DFT results

According to HSE06 on r2SCAN geometries, a Zn atom (neighbours O at 1.85, 1.92, 2.02 and 2.19 Å; nearest metal Zn at 2.76 Å; 2.3 Å from the defect) at an O vacancy (charge +2; the missing O was bonded to 2 In and 2 Zn; nearest metals In at 2.0 Å, Zn at 2.2 Å, Zn at 2.3 Å, Ga at 3.4 Å and Ga at 3.8 Å) in a-InGaZnO₄ at a low density of 5.24 g/cm³ (remark: such values missed their lab check; a learned potential made the glass; includes a lasting rearrangement of the glass; the sign means little, as η is near 1) has a ⁶⁷Zn quadrupolar coupling constant C_Q of -33.0 MHz and an EFG asymmetry parameter η of 0.88.